According to HSE06 on r2SCAN geometries, an O atom (bonded to 1 In, 1 Ga and 1 Zn; 2.86 Å from the defect) at an O vacancy holding one H (charge +1; as H on metal; the missing O was bonded to 2 Ga and 1 Zn; nearest metals Ga at 1.7 Å, Zn at 1.8 Å, Ga at 2.1 Å, Zn at 3.6 Å and In at 3.6 Å) in amorphous InGaZnO₄ quenched at 3 K/ps (remark: such values missed their lab check; a learned potential made the glass; includes a lasting rearrangement of the glass) has a nuclear quadrupole coupling constant C_Q of ¹⁷O of 5.49 MHz.